Simulation summary

| Crystal | Space group | System | Functional | Remark | Result |
|---|---|---|---|---|---|
| Ti<sub>3</sub>ZrNb<sub>2</sub>GeSi<sub>2</sub> | Amm2 | - | mTASK | - | electronic DOS in a window of about ±0.2 eV centered on the Fermi energy 0.300 states/eV per atom |
| HfPtSe<sub>2</sub>Te<sub>2</sub> | P3m1 | at the lattice parameters of TiPtSe<sub>2</sub>Te<sub>2</sub> | rev-vdW-DF2 | - | electronic DOS in a window of about ±0.2 eV centered on the Fermi energy 0.219 states/eV per atom |
| Pb<sub>2</sub>FeBiO<sub>6</sub> | Fm-3m | - | r²SCAN | - | electronic DOS in a window of about ±0.2 eV centered on the Fermi energy 0.069 states/eV per atom; spin polarization P close to the Fermi level 45.07 % |
| SnZn4Te5 | R-3m | - | TASK | - | electronic DOS in a window of about ±0.2 eV centered on the Fermi energy 0.093 states/eV per atom |
| Zn2Pd6B | Fm-3m | on the lattice of Mg2Pd6B | WC | - | electronic DOS in a window of about ±0.2 eV centered on the Fermi energy 0.540 states/eV per atom |
| Sr2RuAlSe6 | Fm-3m | - | MS2 | - | electronic DOS in a window of about ±0.2 eV centered on the Fermi energy 0.601 states/eV per atom; spin polarization P close to the Fermi level -20.98 %; maximum local spin moment 1.045 μ_B |
| tetragonal Cr<sub>2</sub>B | - | at 1.5 GPa | LDA | - | electronic DOS in a window of about ±0.2 eV centered on the Fermi energy 0.851 states/eV per atom |
| Ti<sub>5</sub>Co<sub>3</sub> | P4/mmm | at 12 GPa | MS1 | - | electronic DOS in a window of about ±0.2 eV centered on the Fermi energy 0.685 states/eV per atom; spin polarization P close to the Fermi level 19.02 %; maximum local spin moment 1.173 μ_B |
| Ti<sub>3</sub>Fe<sub>2</sub>Co | Cm | at the lattice parameters of Mn<sub>3</sub>Fe<sub>2</sub>Co | PBEsol | - | electronic DOS in a window of about ±0.2 eV centered on the Fermi energy 0.979 states/eV per atom; spin polarization P close to the Fermi level 10.82 %; maximum local spin moment 0.867 μ_B |
| CuGaTe<sub>2</sub> | Pm | (001)-plane biaxial strain: -1.6% | LDA | - | electronic DOS in a window of about ±0.2 eV centered on the Fermi energy 0.065 states/eV per atom |
| CuAl6Sb2 | P-62m | - | LDA | doubtful | electronic DOS in a window of about ±0.2 eV centered on the Fermi energy 0.403 states/eV per atom |
| GaS | Fm-3m | - | WC | - | electronic DOS in a window of about ±0.2 eV centered on the Fermi energy 0.425 states/eV per atom; average v<sub>F</sub> 8.641 10⁵ m/s |
| LaZn<sub>2</sub>GeO | Cmcm | - | PBEsol | doubtful: it relaxed to a cell whose proportions differ from the given one's by over 8% | electronic DOS in a window of about ±0.2 eV centered on the Fermi energy 0.401 states/eV per atom |
| L12 UAl<sub>3</sub> | - | +2.25% uniaxial strain parallel to [001] | PBEsol+SOC | not the ground state | electronic DOS in a window of about ±0.2 eV centered on the Fermi energy 1.611 states/eV per atom; maximum local spin moment 1.494 μ_B; maximum on-site orbital magnetic moment (absolute value) 1.599 μ_B |
| MoP<sub>2</sub> | Cmc2<sub>1</sub> | +1.5% strain along the [100] axis, no transverse cell relaxation | r²SCAN | - | electronic DOS in a window of about ±0.2 eV centered on the Fermi energy 0.170 states/eV per atom; ΔE vs. the undeformed cell 3.183 meV atom⁻¹; applied uniaxial stress (σ > 0 for tension) 4.555 GPa |
| Am<sub>4</sub>AsP<sub>3</sub> | Pm-3m | - | PBEsol | doubtful | electronic DOS in a window of about ±0.2 eV centered on the Fermi energy 1.592 states/eV per atom |